Crystal  Space group  System  Functional  Result
spinel MnO₄Rh₂  -  +6.75% shear strain between [001] and [110]  PBE  net magnetization 0.0 μB per atom
Mg₅Te₆Zn  P31m  -  r²SCAN  crystal density 4.013 g/cm^3; mean nearest-neighbour (NN) spacing 2.737 Å; lattice parameter along the a axis 7.845 Å; unit-cell edge length c 7.396 Å; average distance from the Mg site to its 4 nearest neighbors 2.795 Å
MoSSe  P63mc  +0.8% biaxial strain in the (0001) plane  rev-vdW-DF2  average volume per atom 20 Å3/atom
CuSn4  Ccce  -  r²SCAN  average volume per atom 24 Å3/atom